DFT results

At the r2SCAN level, the (201) surface of Ta3NbSi2 (Cmmm) shows a surface energy of 2.75 J/m².

According to r2SCAN, Ca8Mg7Ge9O32 (P1) has a calculated band gap of 2.76 eV.

According to r2SCAN+rVV10, La5Zn3P3O5Br2 (P4/nmm) has a magnetic moment of 0.00 μB per atom.

According to r2SCAN, Mg11Zn4InS16 (I4/mmm) has a formation energy of -1.33 eV per atom.

At the r2SCAN level, TaNbO5 (C2) shows a shear modulus of 70 GPa and a Young's modulus of 179 GPa.

At the an optimally tuned hybrid (PBE-based, with a spin-orbit correction) level, K2VSbSe2S3 (P21/m) shows a calculated excess of the least direct gap over the band gap, by the optimally tuned hybrid of 0.00 eV.

According to r2SCAN+rVV10, LiCuCdSiSe4 (I-4) has a shear modulus of 19 GPa and a Young's modulus of 52 GPa.

According to r2SCAN, Co4Sc3Cr2V3O16 (P21) has a density of 4.81 g/cm³, an energy above competing phases of 39 meV/atom and a cohesive energy of 5.99 eV/atom.